Simulation summary

crystal & symmetry & functional & volume [Å³ per atom] \\
\hline
Co2NiAl & P4/mmm & HSE06 hybrid DFT & 11.7 \\
Rb5NaO2Te & P4/mmm & DFT-LDA & 32.8 \\